DFT results

HSE06 predicts that Y2ZnAl (space group P4/mmm) (remark: doubtful: it includes the strain energy of another functional's geometry) has a heat of formation of -0.47 eV per atom.

HSE06 gives Ti2Fe2Ir2AlGa (space group P-4m2) (1 + 1 superlattice) a density of 10.89 g/cm3, a mean nearest-neighbour (NN) spacing of 2.569 Å, an a-axis length of 4.202 Å, a c lattice constant of 5.948 Å, a mean bond length at the Ga site for 8-fold coordination of 2.581 Å and a mean bond length at the Al site for 8-fold coordination of 2.567 Å.

r2SCAN+D3(BJ) predicts that a sheet of Sc2Se3 (two layers, turned 180°, Se over a deeper Se) has a CBM depth below vacuum of 4.88 eV.

PBEsol+DMFT gives A15 V3Sn a largest persistent d-electron local moment in the paramagnet of 0.406 μ_B, an instantaneous d-shell moment (maximum over sites) of 1.961 μ_B and a quasiparticle mass renormalisation of 1.432.

rev-vdW-DF2 predicts that a nanosheet of Po2Bi2S has a heat of formation of -0.19 eV per atom.

In the lab, Bi2O3 (monoclinic, P21/c) shows a formation enthalpy of -574 kJ/mol (298 K). MS1 gives Bi2O3 (space group P-3m1, trigonal) a heat of formation of -1.07 eV per atom.

r2SCAN gives Ba2H2O2BrCl (space group P3m1) (1 + 1 superlattice) a heat of formation of -2.30 eV per atom.

r2SCAN gives Co2Zn2SnGe (space group Cm, monoclinic) (2 + 2 superlattice) a heat of formation of 0.03 eV per atom.

PET-MAD-S 1.6+D3(BJ) (machine-learned potential) predicts that ZrTiCl4Br4 (space group P2, monoclinic) (1 + 1 superlattice) has a VRH shear modulus G of 7.27 GPa, a Young's modulus (Voigt–Reuss–Hill average) of 18.51 GPa, a highest Γ-point phonon frequency of the simulation cell of 356.4 cm⁻¹ and a Poisson's ratio (Voigt–Reuss–Hill average) of 0.274.

LDA predicts that ordered YSn0.5Ge0.5 (space group C2/m, monoclinic) (2 + 2 superlattice) (remark: doubtful: it includes the strain energy of another functional's geometry) has a heat of formation of -0.88 eV per atom.

PBEsol predicts that RbHTe (space group P21/m, monoclinic) has a heat of formation of -0.49 eV per atom.

PBEsol gives Sc3ZnN (space group Pm-3m, cubic) a calculated electronic band gap of 0.00 eV.